First-principles data

## Si in Fd-3m, Al on an interstitial site at the Frank sessile partial dislocation of interstitial type, Burgers vector 1/3⟨111⟩, line along ⟨110⟩, fault plane (111), core structure: 5/7 ring, with every atom fourfold, one defect per 15.4 Å of line
r2SCAN meta-GGA results
remark: this method missed its lab check
binding energy to the dislocation (positive if they attract, Fermi level 0.16 eV above the valence band): 1.32 eV
binding energy to the dislocation (positive if they attract, Fermi level 0.42 eV above the valence band): 1.58 eV

## bare (110) face of molybdenum, inhibitor layer of chlorotrimethylsilane (bound by SiMe3Cl → SiC3H9* + Cl*), A = 1.54 nm² per cell
r²SCAN+rVV10 results
remark: this method missed its lab check on layers' densities and losses; its electronic state is in doubt
reaction energy per added molecule (from 0 to 0.7 per nm²): -2.66 eV
reaction energy per added molecule (from 0.7 to 1.3 per nm²): -2.74 eV
reaction energy per added molecule (from 1.3 to 2 per nm²): -2.56 eV
reaction energy per added molecule (from 2 to 2.6 per nm²): -1.13 eV

## a-Si<sub>3</sub>N<sub>4</sub> with 4.3 NH<sub>2</sub>/nm² and 4.3 NH/nm², (cyclopentadienyl)tris(dimethylamido)hafnium adsorbed on a full inhibitor layer of butyltrihydroxysilane (bound by Si(nBu)(OH)3 + NH2* → SiC4H11O3* + NH3; 3.4 per nm²), less one molecule per cell,, A = 1.16 nm² per cell
transition-state theory on HSE06-D3(BJ)//r²SCAN+rVV10 results
remark: not checked against measurements; one patch of a glass that a learned potential made; the reference layer relaxed to a lower form; the slab has a lower form; with estimated vibrations
Arrhenius activation energy of molecular desorption (250 °C): 1.05 eV
log10 of the rate constant of molecular desorption in s⁻¹ (150 °C): 6.6
log10 of the rate constant of molecular desorption in s⁻¹ (250 °C): 9.0
log10 of the rate constant of molecular desorption in s⁻¹ (350 °C): 10.6

## oxygen vacancy (V_O) in amorphous indium gallium zinc oxide with In:Ga:Zn = 1:1:4, site average
HISS + transition-state theory with r²SCAN prefactors results
remark: a learned potential made the glass; not checked against measurements
log10 of the lowest-barrier hop's rate per second (charge +2, the vacancy moves, at 100 °C): 3.7
log10 of the lowest-barrier hop's rate per second (charge +2, the vacancy moves, at 250 °C): 6.4
log10 of the lowest-barrier hop's rate per second (charge +2, the vacancy moves, at 400 °C): 7.9

## gas-phase ligand exchange Ru(EtCp)(dmpd) + Al(CH3)3 → Ru(EtCp)(CH3) + Al(dmpd)(CH3)2, dmpd: 2,4-dimethylpentadienyl
ωB97M-V//ωB97X-D3(BJ) results
remark: not checked against measurements
transition-state enthalpy at 298 K (relative to the separated reactants, singlet path, step 1 of 2): 68.3 kJ/mol

## the reaction SiF4* → SiF3* + F* on Ir(111)
RPBE//rev-vdW-DF2 results
energy of the transition state relative to the gas-phase reactant: 1.50 eV

## substitutional fluorine impurity (F_O) in amorphous In-Ga-Zn-O of composition In:Ga:Zn = 1:3:2, at the position of a host O atom formerly bound to Ga (1.87 Å), Ga (1.87 Å) and Ga (1.88 Å)
HSE06 (relaxed in HSE06) results
remark: a learned potential made the glass; not checked against measurements; one site in one model
transition level below conduction band (+1/-1): -0.52 eV

## the reaction Ni(iPr-dad)2* → Ni(CH3CH(CH3)NCHCHNC(CH3)CH3)(iPr-dad)* + H* on Ni/Si-terminated NiSi(111), iPr-dad: 1,4-diisopropyl-1,4-diazabutadiene
rev-vdW-DF2 results
remark: this method puts whole depositions too far uphill
reaction energy (each species adsorbed separately): -2.53 eV

## InSb, Mg in an interstitial position
r²SCAN+rVV10 with HSE06 band edges results
remark: a lower state may be missing; this method missed its lab check
highest stable charge: 2 e
lowest stable charge: 0.00 e

## electron-induced dipolar dissociation of gaseous Y(NH<sub>2</sub>)<sub>3</sub> into Y(NH<sub>2</sub>)<sub>2</sub>⁺ and NH<sub>2</sub>⁻
r²SCAN-D4//ωB97X-D3(BJ) results
remark: not checked against measurements
thermochemical threshold energy at 0 K: 8.86 eV

## L10 GaTi
r²SCAN + Boltzmann transport results
remark: this method missed its lab check
phonon-limited resistivity at 673 K (along a): 28.8 μΩ cm
phonon-limited resistivity at 673 K (along c): 63.0 μΩ cm
phonon-limited resistivity at 673 K (averaged over directions): 35.2 μΩ cm

## Ge-doped ZnO (P63mc, 2.08% of Zn sites substituted, 8.8×10²⁰ cm⁻³), periodically doped with neutral impurities, r2SCAN cell parameters from before doping, excluding SOC
TASK on r²SCAN geometries results
remark: not checked against measurements
Fermi level above the conduction band edge (undoped host with as many electrons in jellium): 1.419 eV